Task: estimate the DFT-PBEsol result for IrSi2 (space group No. 64).
Answer: formation enthalpy -0.57 eV/atom